Calculated properties

At the B3LYP-D4/C-PCM level, the first intermediate in the aqueous cleavage of the Si-N bond of Si(OSiH3)2(NH2)-NHSiH3 (a cluster model of silicon oxynitride) by HF with H3O⁺ (3 further explicit waters, etchant at 1 mol/L, its parts already together, associative path; at this point: adduct) shows a Si-N distance (bond to the leaving group) of 1.739 Å, a Si-F distance (new bond) of 1.752 Å and an angle between the new bond and the bond to the leaving group of 90 degrees.

According to ωB97X-D3(BJ), the ligand-exchange pathway from SiH3N(CH3)2 + SiH2I2 to SiH3I + SiH2IN(CH3)2 in the gas phase has a Si-N distance (reacting bond in the first reactant) of 1.72 Å, a Si-N Mayer bond order (reacting bond in the first reactant) of 1.11, a Hirshfeld charge on the Si in the first reactant of 0.34 e, a Si-I distance (reacting bond in the second reactant) of 2.41 Å, a Si-I Mayer bond order (reacting bond in the second reactant) of 1.18 and a Hirshfeld charge on the Si in the second reactant of 0.24 e.